GAM predicts that a neutral N vacancy in Sc8C3N (R-3m) (48-atom cell, from the pure elements) (remark: doubtful: it includes the strain energy of another functional's geometry) has a defect formation enthalpy ΔHf of 2.8 eV.
r2SCAN+SOC gives the (1 0 0) Ag₂BaS₂SiTe₂ surface (C2) (film 14.2 angstroms in thickness) (remark: doubtful: it includes the strain energy of another functional's geometry) a γ_surf of 0.2 J/m^2.
HSE06 hybrid DFT predicts that the (1 1 0) BaCd surface (Pm3̄m) (film 5.9 angstroms in thickness) has a theoretical band-gap energy of 0.0 eV.
rVV10 predicts that MoNbSe₃Te (Pmn2₁) has a density of states within about 0.4 eV of the Fermi energy of 0.693 states/eV per atom, a G_Hill of 21.95 GPa, a polycrystalline Young's modulus (Hill) of 56.34 GPa and a Voigt-Reuss-Hill Poisson ratio ν_VRH of 0.283.